crystal; space group; theory; heat of formation [eV atom⁻¹]
ZrGe₂O₆; No. 21; MACE-MPA-0 (machine-learned potential); -2.24
Ba₂AgSb; No. 225; SevenNet-0 (machine-learned potential); -0.77
Si₄C; No. 160; PBEsol; 0.25
Mg₃Cd₄Hg₂Zn₃S₁₂; No. 157; PBEsol; -0.77
ordered PdSn₀.₅Ge₀.₅; No. 31; LDA; -0.54
Mg5ZnO6; C2/m; PBEsol; -2.55
K₈Ag₂Au₂Bi₃Sb; No. 8; PBE; -0.41
LaTaO₄ (lanthanum tantalate); No. 15; PBEsol; -3.29